Calculated properties

## monoclinic HfO2 [P21/c], Sn on Hf's site next to Ti on Hf's site, charge -1, spin 1/2, about C1 symmetry, nucleus: O with 3 Hf at 2.11 to 2.22 Å and 1 Ti at 2.19 Å, 2.19 Å from the atom with the most spin
DD-PBE0 on HSE06 geometries results
remark: the sign means little, as η is near 1
C_Q(¹⁷O): 0.63 MHz